D022 TaNi3 (space group I4/mmm) | PBEsol | product of resistivity and electron mean free path in the ab plane: 12.16 10⁻¹⁶ Ω m² | ρλ figure of merit for c-axis transport: 15.69 10⁻¹⁶ Ω m²